Simulation summary

Q: What does r²SCAN give for monoclinic Sc2MnFe2Co (C2/m)?
A: The heat of formation is -0.20 eV atom⁻¹.

Q: What does r²SCAN give for tetragonal CuNiPd2Te2 (P-4m2)?
A: The atomic volume is 17.3 Å3/atom.

Q: What does HSEsol give for orthorhombic SiPN (Pnma)?
A: The atomic volume is 13.8 Å3/atom.

Task: estimate the r2SCAN linear response, mean field result for KLiMn2P2 (P4/nmm) (transition: Néel).
Answer: mean-field Néel temperature T_N from linear-response theory 1212 K

Q: What does r²SCAN give for orthorhombic Ce2Al3Sn3 (Pmmm)?
A: The mass per unit volume is 6.36 g cm⁻³, the energy above the convex hull of competing phases is 60 meV atom⁻¹, the cohesive energy is 4.00 eV atom⁻¹ and the total density of states (TDOS) at E_F is 0.90 per eV per atom.

Q: What does r2SCAN+U give for La2CuFeO6 (P21/c)?
A: The mass per unit volume is 6.92 g cm⁻³ and the energy above the convex hull of competing phases is -1 meV atom⁻¹.

Q: What does r²SCAN give for orthorhombic Ca2Co3Ru3B4 (Imm2)?
A: The net magnetic moment μ is 0.06 μ_B/atom.

Q: What does r²SCAN give for tetragonal La3FeN4H (I4/mcm)?
A: The atomic volume is 14.5 Å3/atom.